Simulation summary

Crystal	Symmetry	System	Functional	Remark	Result
hexagonal Pd₂Ge	-	point defect Bi_Ge (site 1 of 2), 11.1% Bi doping	r2SCAN	-	electronic density of states near the Fermi level (within about 0.4 eV) 0.208 states/eV per atom
Sr₃Sn₂O₇	Cmcm, orthorhombic	-	HSE06	-	computed largest energy gap near the Fermi level 4.093 eV; computed E_LUMO − E_HOMO 4.093 eV
YPo	Fm-3m	(10-10) surface, 3.8 Å film	PET-MAD-S 1.6 (machine-learned potential)	-	surface energy per unit area 0.58 J m⁻²
BaSrPd₂Zn₂	P-3m1, trigonal	-	PBEsol	-	electronic density of states near the Fermi level (within about 0.4 eV) 0.413 states/eV per atom
Y2RuF2	I4/mmm	(100) surface, 12.2 Å film	r2SCAN	doubtful	electronic density of states near the Fermi level (within about 0.2 eV) 0.168 states/eV per atom
Bi2Si3O9	P63/m	Ag substituting for Bi, 1 in 4	r2SCAN	-	unit-cell edge length a 6.755 Å; unit-cell edge length c 9.632 Å; average of the 3 shortest interatomic distances from the doping site 2.099 Å; change in average atomic volume -1.337 %
HfVZrCrN4	Pmm2	-	HISS	-	cell volume per atom 10.6 A^3/atom
TiMnFeCo	F-43m	(110) surface, 8.1 Å film	PBEsol	doubtful	electronic density of states near the Fermi level (within about 0.2 eV) 1.043 states/eV per atom; spin polarization near the Fermi level 29.21 %; maximum site-projected spin moment 3.033 Bohr magnetons
Tm₂Au₂In	P4/mbm, tetragonal	-	PBEsol	-	cell volume per atom 22.8 A^3/atom
UNi2P2	I4/mmm	Pd substituting for Ni, 1 in 10	HISS	-	electronic density of states near the Fermi level (within about 0.4 eV) 0.306 states/eV per atom; spin polarization near the Fermi level 15.29 %; total magnetic moment per cell 12.25 Bohr magnetons; maximum site-projected spin moment 2.004 Bohr magnetons
RuI3	R-3	sheet, 2 layers	TM	-	electronic density of states near the Fermi level (within about 0.2 eV) 1.082 states/eV per atom
Sn4SeTe3	P2/c	neutral Te-on-Se antisite, 32-atom cell, from the pure elements	LDA	doubtful: it includes the strain energy of another functional's geometry	defect formation energy 0.10 eV